Simulation summary

According to PBE, MgZnO$_{2}$ (R3m) has a lowest optical phonon frequency at Γ (imaginary shown as negative) of 120.5 cm⁻¹, an average electronic part of the relative permittivity of 3.833 and an orientationally averaged refractive index in the long-wavelength limit of 1.958.
At the PBEsol level, Ba$_{2}$AgSb (Fm$\bar{3}$m) shows a lowest optical phonon frequency at Γ (imaginary shown as negative) of 57.78 cm⁻¹.
At the optB88-vdW level, WC-type TaAs shows a lowest optical phonon frequency at Γ (imaginary shown as negative) of 231.7 cm⁻¹.
At the PBEsol+D3 level, an isolated sheet of CdI$_{2}$ (+1.5% biaxial strain in its plane) shows a lowest optical phonon frequency at Γ (imaginary shown as negative) of 58.22 cm⁻¹.
According to PET-OMat-S (machine-learned potential), MgZnHgTe3 (Imm2) has a lowest optical phonon frequency at Γ (imaginary shown as negative) of 28.36 cm⁻¹.
According to PBE, MoRu (P4/mmm) (on the lattice of MoCu) has a lowest optical phonon frequency at Γ (imaginary shown as negative) of 150.3 cm⁻¹.
At the PBEsol level, Sc$_{2}$GaN$_{3}$ (Immm) (+3.6% uniaxial strain along [100]) shows a lowest optical phonon frequency at Γ (imaginary shown as negative) of 101.6 cm⁻¹.
At the PBE level, MnB$_{2}$ (P6/mmm) (remark: not the ground state) shows a lowest optical phonon frequency at Γ (imaginary shown as negative) of 378.8 cm⁻¹.
According to SevenNet-l3i5 (machine-learned potential), Sc2Ga3AlN6 (P2/m) has a lowest optical phonon frequency at Γ (imaginary shown as negative) of 72.73 cm⁻¹.
According to SevenNet-0 (machine-learned potential), Cd$_{2}$GeSiO$_{6}$ (R3) has a lowest optical phonon frequency at Γ (imaginary shown as negative) of 102.5 cm⁻¹.
At the PET-OMat-S+D3(BJ) (machine-learned potential) level, a sheet of GaS shows a lowest optical phonon frequency at Γ (imaginary shown as negative) of 64.86 cm⁻¹.
According to PET-OMat-S (machine-learned potential), Pd$_{3}$CuSn$_{4}$ (P$\bar{3}$m1) (on the lattice of Au3CuSn4) has a lowest optical phonon frequency at Γ (imaginary shown as negative) of 36.94 cm⁻¹.
According to LDA+U, CsLiMoSe$_{4}$ (F$\bar{4}$3m) has a lowest optical phonon frequency at Γ (imaginary shown as negative) of -45.56 cm⁻¹.
At the MACE-MPA-0 (machine-learned potential) level, Co3NiCu2 (Cm) shows a lowest optical phonon frequency at Γ (imaginary shown as negative) of 105.3 cm⁻¹.
According to LDA, MgCuPBr (P4/mmm) has a lowest optical phonon frequency at Γ (imaginary shown as negative) of 29.10 cm⁻¹.
At the PBE+D3(BJ) level, VSe$_{2}$ (P$\bar{3}$m1) (on the lattice of HfSe2) shows a lowest optical phonon frequency at Γ (imaginary shown as negative) of -32.94 cm⁻¹.
At the PBEsol level, YNbC$_{2}$ (R$\bar{3}$m) shows a lowest optical phonon frequency at Γ (imaginary shown as negative) of 160.6 cm⁻¹.
According to PBEsol, CaPbF4 (R-3m) (+1% biaxial strain in the (0001) plane) has a lowest optical phonon frequency at Γ (imaginary shown as negative) of 85.03 cm⁻¹, an average electronic part of the relative permittivity of 2.885, an orientationally averaged refractive index in the long-wavelength limit of 1.698 and a birefringence n$_{∥}$ − n$_{⊥}$ relative to the optic axis of -0.003.
According to vdW-DF, ZrTe$_{2}$ (P$\bar{3}$m1) has a lowest optical phonon frequency at Γ (imaginary shown as negative) of 92.56 cm⁻¹.
At the PBE level, ScNbO$_{4}$ (P$\bar{4}$m2) shows a lowest optical phonon frequency at Γ (imaginary shown as negative) of -148.9 cm⁻¹.
At the PET-OMat-S+D3(BJ) (machine-learned potential) level, InTaCl$_{8}$ (P2) shows a lowest optical phonon frequency at Γ (imaginary shown as negative) of 44.22 cm⁻¹.
At the MACE-MPA-0 (machine-learned potential) level, HfZrGe2O8 (Pmmm) shows a lowest optical phonon frequency at Γ (imaginary shown as negative) of 51.65 cm⁻¹.
At the MACE-MPA-0 (machine-learned potential) level, Al3PAs2 (P3m1) shows a lowest optical phonon frequency at Γ (imaginary shown as negative) of 73.95 cm⁻¹.
According to PBEsol, BaSrTi$_{2}$O$_{6}$ (Fm$\bar{3}$m) has a lowest optical phonon frequency at Γ (imaginary shown as negative) of -131.5 cm⁻¹.
At the MACE-MPA-0 (machine-learned potential) level, Gd$_{2}$AsO$_{2}$ (I4/mmm) shows a lowest optical phonon frequency at Γ (imaginary shown as negative) of 13.62 cm⁻¹.
At the PET-OMAD-S (machine-learned potential) level, W$_{2}$TiRuO$_{8}$ (Pm) shows a lowest optical phonon frequency at Γ (imaginary shown as negative) of 95.25 cm⁻¹.
According to GFN1-xTB (tight binding), Ga4PAs2Sb (Pmm2) has a lowest optical phonon frequency at Γ (imaginary shown as negative) of 38.55 cm⁻¹.
At the rev-vdW-DF2 level, BaO (P4/nmm) (on the lattice of PbO) shows a lowest optical phonon frequency at Γ (imaginary shown as negative) of 116.4 cm⁻¹.
According to PET-MAD-S 1.6 (machine-learned potential), SiGe$_{2}$C (P$\bar{4}$m2) (+1.5% uniaxial strain along [100]) has a lowest optical phonon frequency at Γ (imaginary shown as negative) of 143.0 cm⁻¹.
According to PBE+D3(BJ), GeSSe (P3m1) (remark: doubtful) has a lowest optical phonon frequency at Γ (imaginary shown as negative) of 130.7 cm⁻¹.
At the MACE-MPA-0 (machine-learned potential) level, Sc$_{4}$GaN$_{5}$ (R$\bar{3}$m) shows a lowest optical phonon frequency at Γ (imaginary shown as negative) of 91.47 cm⁻¹.
At the PET-OMat-S (machine-learned potential) level, TiCrCSi (R3m) shows a lowest optical phonon frequency at Γ (imaginary shown as negative) of 145.6 cm⁻¹.